Calculated properties

Compound  Case  Method  Remark  Nuclear quadrupole coupling constant C_Q of ⁷¹Ga [MHz]  Asymmetry parameter of the nuclear quadrupole interaction
a-InGaZnO4  Ga atom (bonded to 4 O; 3.05 Å from the defect) at interstitial H (charge -1; as H on metal; nearest metals Ga at 1.8 Å, In at 2.0 Å, Ga at 2.9 Å, In at 2.9 Å and In at 3.0 Å)  r2SCAN  such values missed their lab check; a learned potential made the glass; usually not the lowest form at this charge  22.4  0.19